Formula & Space group & System & Theory & Remark & Result & expt. \\
\hline
YInSe$_{2}$Cl$_{2}$ & - & isolated sheet, in the YInTe$_{2}$Cl$_{2}$ lattice & PBE & - & m$_{e}$* 0.51 m0 & - \\
cubic Mo$_{3}$Al & Fm$\bar{3}$m, #225 & - & PBE & without LO-TO splitting & highest-frequency Γ mode without LO–TO splitting 318 cm⁻¹ & - \\
orthorhombic PtNi$_{3}$Ge$_{4}$ & Cmmm, #65 & pressure: 2 GPa & PBEsol & - & DOS within ~0.2 eV of E$_{F}$ 0.482 states/eV per atom & - \\
hcp Fe & - & - & PBEsol & - & elastic constant C$_{13}$ 166.6 GPa; elastic constant C$_{33}$ 664.9 GPa; elastic constant C$_{44}$ 185.6 GPa & - \\
TaNbN2 & Cm & - & r2SCAN & - & avg. NN distance at the N site (6 neighbors) 2.233 Å & - \\
tetragonal W$_{2}$AuAl$_{5}$ & P4/mmm, #123 & - & EAM (force field) & - & elastic constant C$_{44}$ 33.08 GPa & - \\
rhombohedral MoS$_{2}$ & - & - & GW (G0W0@PBE) & - & calculated band gap 1.21 eV & - \\
hexagonal WNb$_{3}$S$_{8}$ & P$\bar{6}$m2, #187 & under biaxial strain of +1% in the (0001) plane & PBE+D3(BJ) & doubtful & DOS within ~0.4 eV of E$_{F}$ 0.519 states/eV per atom & - \\
rhombohedral In$_{2}$S$_{3}$ & R$\bar{3}$m, #166 & under biaxial strain of -1.5% in the (0001) plane & r2SCAN+rVV10 & - & calculated band gap 1.04 eV & unstrained In2S3 (I41/amd): band gap = 2.1 eV \\
orthorhombic ordered W$_{0.25}$Mo$_{0.75}$S$_{2}$ & Pmm2, #25 & - & optB86b-vdW & doubtful & m$_{e}$* 0.74 m0 & - \\
ZnAl & R-3m & +2% biaxial strain in the (0001) plane & PET-OMAD-S (machine-learned potential) & - & mean atomic volume 15.5 Å3/atom & - \\
tetragonal NaLiPdH$_{4}$ & I$\bar{4}$m2, #119 & - & PET-OMAD-S (machine-learned potential) & - & enthalpy of formation -0.28 eV per atom & - \\